First-principles data

According to DFT-HSE06, AgCrP2S6 (P2/c, No. 13) (remark: not the ground state) has a m_h* (harmonic average over directions) of 1.660 m₀ and a maximum local spin moment of 2.977 μB.